formula & space group & method & volume [Å³ per atom] \\
\hline
tetragonal Si₂GeC & No. 115 & LDA & 14.5 \\